- Cs8TeSe3 in I4/mmm: AFQMC on cohesion (against r²SCAN) AFQMC correction to the cohesive energy 0.05 eV per atom
- ZnMoS4 in I-4: AFQMC on cohesion (against r²SCAN) AFQMC correction to the cohesive energy 0.06 eV per atom
- AlSiCN in Pna2_1: AFQMC on cohesion (against r²SCAN) AFQMC correction to the cohesive energy 0.04 eV per atom
- Y2SnSe4 in R-3m: AFQMC on cohesion (against r²SCAN+rVV10) AFQMC correction to the cohesive energy -0.06 eV per atom
- calcite-type AlBO3 in R-3c: AFQMC on cohesion (against r²SCAN) AFQMC correction to the cohesive energy -0.02 eV per atom
- SrGe2Si2O7 in R-3: AFQMC on cohesion (against r²SCAN) AFQMC correction to the cohesive energy 0.00 eV per atom
- zinc-blende BeS in F-43m: AFQMC on cohesion (against r²SCAN) AFQMC correction to the cohesive energy -0.02 eV per atom
- CaMgO2 in Pmmn: AFQMC on cohesion (against r²SCAN) AFQMC correction to the cohesive energy -0.11 eV per atom
- beta-PbF2: AFQMC on cohesion (against r²SCAN) AFQMC correction to the cohesive energy 0.10 eV per atom
- TlAgMoS4 in I-4: AFQMC on cohesion (against r²SCAN+rVV10) AFQMC correction to the cohesive energy -0.05 eV per atom
- Ruddlesden-Popper Ba2ZrO4 in I4/mmm: AFQMC on cohesion (against r²SCAN) AFQMC correction to the cohesive energy -0.03 eV per atom
- B5O3N3 in Pmmn: AFQMC on cohesion (against r²SCAN) AFQMC correction to the cohesive energy -0.08 eV per atom
- LiScO2 in I4_1/amd: AFQMC on cohesion (against r²SCAN) AFQMC correction to the cohesive energy -0.04 eV per atom
- lithium niobate-type MgTiO3: AFQMC on cohesion (against r²SCAN) AFQMC correction to the cohesive energy -0.12 eV per atom
- Mg3WN4 in Pmn2_1: AFQMC on cohesion (against r²SCAN) AFQMC correction to the cohesive energy 0.03 eV per atom
- MgZr3O4N2 in P1: AFQMC on cohesion (against r²SCAN) AFQMC correction to the cohesive energy 0.11 eV per atom